First-principles data

Formula & Symmetry & Case & Method & Result \\
\hline
Bi3NbO9Ti & P2_1 & (1 0 0) face & r²SCAN & surface energy 0.79 J/m² \\
BiGa15Te8Se32 & I-4 & - & HSEsol & net magnetic moment 0.00 μB per atom \\
Au3In4K & P4/mmm & - & r²SCAN & net magnetic moment 0.00 μB per atom \\
Bi4Pb5 & C2/m & (2 2 -1) face & r2SCAN+rVV10 & work function 3.91 eV \\
Sn6V6Y & P6/mmm & - & r²SCAN & net magnetic moment 0.00 μB per atom \\
AsK3Se4 & Pnma & neutral V_Se & r²SCAN & change of the net moment by a vacancy 0.00 μB \\
ThRu & Cmcm & - & r²SCAN & volume 22.3 Å³ per atom \\
As2O6S & P2_12_12 & - & r2SCAN+rVV10 & bulk modulus 29 GPa \\
Er2Ni3Si5 & Ibam & - & r²SCAN & volume 14.6 Å³ per atom \\
Hf3Si2 & P4/mbm & (1 0 0) face & PBEsol & surface energy 2.42 J/m² \\
Mo15S19 & P6_3/m & (10-10) face & r²SCAN & adsorption energy of whole H2 in r2SCAN -0.39 eV \\
Cr3SiTa2 & P6_3/mmc & (11-20) face, NM calculation & r²SCAN & surface energy 3.27 J/m² \\
NiPdSi2 & Pmc2_1 & - & r²SCAN & net magnetic moment 0.00 μB per atom \\
Ag7CuB24O40 & P1 & - & r2SCANh & net magnetic moment 0.00 μB per atom \\
BaGaAlSe4 & P4/nbm & - & r2SCAN+rVV10 & shear modulus 19 GPa; Young's modulus 48 GPa \\
stannite CdCu2SnTe4 & - & - & r2SCAN+rVV10 & formation energy -0.24 eV per atom \\